When AlGaPSb(11$\bar{2}$0) (space group P3m1) (film thickness 8.3 Å) is calculated with PBE, the mean NN distance is 2.436 angstrom, the film thickness (nucleus to nucleus) is 7.306 angstrom and the shortest nearest-neighbor distance is 2.328 angstrom.